Simulation summary

According to ωB97X, OsO4 (C2/c) (at 1.5 GPa) has a calculated energy band gap of 9.48 eV. At the HSE level, tetragonal Cu2ZnO4 (I41/a, tetragonal) (biaxial ε∥ = +2.4%, (001) plane) shows a calculated energy band gap of 1.76 eV. According to HSE, Ca4SSe3 (Cmmm) has a calculated energy band gap of 3.07 eV. According to DD-RSH-CAM, rhombohedral Au3NbSe3Te (R3m, rhombohedral) has a calculated energy band gap of 1.60 eV. At the r²SCAN level, trigonal Au4In3Sb3 (P3m1, trigonal) (biaxial ε∥ = -1%, (0001) plane) shows a calculated energy band gap of 0.00 eV. According to HISS, trigonal Ti2CoPd2Si4 (P-3m1, trigonal) has a calculated energy band gap of 0.00 eV. According to GW (G₀W₀@r2SCAN), Na2ZnSnSe4 (I-42m) has a calculated energy band gap of 2.81 eV. At the evGW0@r2SCAN level, Cu2ZnSiS3Te (P1) shows a calculated energy band gap of 1.44 eV. According to HSE, trigonal Sn7Pb7Si2 (P3m1, trigonal) has a calculated energy band gap of 0.00 eV. At the PBEsol+DMFT level, Nb2Rh2In (I4/mmm) shows a calculated energy band gap of 0.00 eV. At the HSE06+D3 level, trigonal TeP2O6F2 (P-3, trigonal) shows a calculated energy band gap of 5.13 eV. At the GGA-PBEsol level, monoclinic Ag2CdSiS2Se2 (C2, monoclinic) (ε_[010] = +0.8%, uniaxial) shows a calculated energy band gap of 0.62 eV.